Computed values

Calculations on Fe5VTa4 (P4/mmm) with GGA-PBEsol yield a near-Fermi-level density of states (DOS, window half-width ≈ 0.2 eV) of 0.880 states/eV per atom, a spin polarization around the Fermi energy of 67.00 %, a VRH shear modulus G of 70.70 GPa, a VRH Young's modulus of 193.0 GPa, an elastic stiffness c11 of 340.9 GPa and an elastic stiffness c12 of 176.3 GPa.